DFT results

Formula; Space group; Functional; Heat of formation [eV/atom]
BeHgCd2S4; R3m; PBEsol; -0.54
K2MgSnS4; I-42m; r2SCAN; -1.26